First-principles data

formula	space group	theory	mass density [g/cm³]	formation energy ΔEcp relative to the most competing phases [meV per atom]	E_coh per atom [eV/atom]
SrPt	Fm-3m	DFT (r2SCAN)	8.22	215	4.42
KAl(CN2)2	P-4n2	DFT (r2SCAN)	1.69	9	5.44